Computed values

| Formula | Case | Functional | Remark | ¹¹⁵In C_Q [MHz] | ηQ |
|---|---|---|---|---|---|
| amorphous InGaZnO4 (cooled at 270 K/ps) | In atom (bonded to 5 O; 3.35 Å from the defect) (the lower in coupling of 2 such) at an O vacancy holding one H (charge +1; as H on metal; the missing O was bonded to 1 In and 3 Zn; nearest metals Zn at 1.9 Å, Zn at 2.3 Å, In at 2.6 Å, Zn at 2.9 Å and Ga at 3.2 Å) | r²SCAN | such values missed their lab check, which had only other elements; a learned potential made the glass; includes a lasting rearrangement of the glass | -157 | 0.89 |